Within r²SCAN+rVV10, a gain peak (mostly the bend of OH bonded to Hf and Si) in the infrared difference spectrum (after less before, reacting groups only, field normal to the surface, 20 cm-1 line width) of the step O-HfBr3* + H2S → O-HfBr2(SH)* + HBr (earlier: HfBr4 binds at O-H and loses Br as HBr) on α-cristobalite SiO2(101) with a single-silanol density of 4.9 nm⁻² (1.6 nm² cell) (remark: such values missed their lab check in r2SCAN+rVV10; the product may have lower forms) is found to have a harmonic wavenumber of 1098 cm-1.